Simulation summary

| compound | symmetry | system | theory | result |
|---|---|---|---|---|
| lithium calcium copper silicide LiCaCuSi | Pmmn | - | r2SCAN meta-GGA | energy of formation -0.3 eV per atom |
| Ag₂SiF₆ | C2/m | - | r2SCAN meta-GGA | energy of formation -2.5 eV per atom |
| Na14Li | P42/mnm | (221) surface | r2SCAN meta-GGA | surface energy 0.2 J/m² |
| CdB₂O₄ | P6₃ | - | HSE06 hybrid DFT | calculated least direct gap 5.40 eV; density 5.38 g/cm³; energy above competing phases 25 meV/atom |
| CdBON | R-3c | - | r2SCAN meta-GGA | volume 11 Å³ per atom |
| barium niobium oxide BaNbO₃ | P6₃/mmc | - | r2SCAN meta-GGA | density 6.52 g/cm³; energy above competing phases 41 meV/atom; cohesive energy 6.47 eV/atom; states at Fermi level 0.22 per eV per atom |
| barium molybdenum oxide Ba₃MoO₆ | P2₁/c | (11-2) slab | the study of adsorption in HSE06+D4 (starting from r2SCAN's structures) | adsorption energy of H by HSE06+D4 -1.00 eV |
| Na₃GeTe₃ | P2₁/c | - | r2SCAN+rVV10 | net moment 0.0 μB per atom |